DFT results

Crystal	Space group	Case	Functional	Remark	Energy of defect formation with the Fermi level at the gap centre [eV]
Ca2SnO4	Pbam	Sb on Sn's site, in the growth that favours it most	r2SCAN with HSE06 band edges	-	-1.02
alpha-AlLi3F6	-	F_i, Δμ at the growth limit of lowest defect ΔH_f	r2SCAN with HSE06 band edges	-	-0.13
Sc6TeO12	R-3	Te_Sc, Δμ at the growth limit of lowest defect ΔH_f	r2SCAN with HSE06 band edges	further charges may be stable	0.89
Ruddlesden-Popper ZrBa2O4	-	Ni_Zr, Δμ at the growth limit of lowest defect ΔH_f	r2SCAN with HSE06 band edges	further charges may be stable	0.09
Ti3Bi6TeO18	P1	Te_Ti, 1a site (0.36, 0.04, 0.78), most favorable growth conditions for the defect	r2SCAN with HSE06 band edges	-	-0.11
ReNa3Rb2O6	C2/m	Rb_i, Δμ at the growth limit of lowest defect ΔH_f	r2SCAN with HSE06 band edges	further charges may be stable	0.05
Zr3O3N2	Cm	N_O, 2a site (0.55, 0, 0.01), most favorable growth conditions for the defect	r2SCAN with HSE06 band edges	further charges may be stable	0.46
spinel ZnGa2O4	Fd-3m	interstitial Zn, in the growth that favours it most	r2SCAN with HSE06 band edges	further charges may be stable	1.21
Lu2CaO4	Pnma	Ca_i, Δμ at the growth limit of lowest defect ΔH_f	r2SCAN with HSE06 band edges	further charges may be stable	2.26
Zn2OS	I-42d	F_O, Δμ at the growth limit of lowest defect ΔH_f	r2SCAN with HSE06 band edges	-	-0.20
CuLa3O2S3	Pnma	F_S, Wyckoff position 4c at (0.09, 0.25, 0.43), growth conditions giving the defect its lowest formation energy	r2SCAN with HSE06 band edges	further charges may be stable	1.22
calcite-type ScBO3	-	B_i, Δμ at the growth limit of lowest defect ΔH_f	r2SCAN with HSE06 band edges	-	1.63
Al7Sr6O16F	I-42d	Fe_Al, 16e position (0.02, 0.73, 0.39), grown under conditions most conducive to this defect	r2SCAN with HSE06 band edges	-	0.55
ZnInGaO4	R3m	Br on O's site, site 3a at 0 0 0.36, in the growth that favours it most	r2SCAN with HSE06 band edges	further charges may be stable	0.31
Ba2InGaO5	Imma	Mg on Ga's site, in the growth that favours it most	r2SCAN with HSE06 band edges	-	-0.14
TaAlO4	I41md	Al_Ta, Δμ at the growth limit of lowest defect ΔH_f	r2SCAN with HSE06 band edges	further charges may be stable	0.89
Nb2O5	P1	F_O, 1a site (0.86, 0.31, 0.41), most favorable growth conditions for the defect	r2SCAN with HSE06 band edges	further charges may be stable	-0.90
RbHfF5	Cmce	interstitial F, in the growth that favours it most	r2SCAN with HSE06 band edges	-	-0.08
PdB2O4	I-42d	Ge_B, defect on 8d at 1.0, 0.25, 0.12, under the growth conditions where it forms most easily	r2SCAN with HSE06 band edges	further charges may be stable	1.92
TiZr3O8	I-42m	Cl_O, most favourable growth environment for this defect, position 8i, (x, y, z) = (0.22, 0.22, 0.41)	r2SCAN with HSE06 band edges	further charges may be stable	0.72
CaOHCl	P63mc	Mn_Ca, Δμ at the growth limit of lowest defect ΔH_f	r2SCAN with HSE06 band edges	-	0.34
Ti4Lu2O11	C2/c	Al_Ti, Wyckoff site 8f, x = 0.03, y = 0.48, z = 0.4, optimal growth conditions for forming this defect	r2SCAN with HSE06 band edges	-	0.76
Al4Ba3O9	P-1	Al_i, Δμ at the growth limit of lowest defect ΔH_f	r2SCAN with HSE06 band edges	further charges may be stable	0.61
Zn3CdSe4	P-4m2	Mn_Zn, 2f (0.5, 0.5, 0.26), growth limit minimizing the defect's ΔH_f	r2SCAN+rVV10 with HSE06 band edges	-	0.11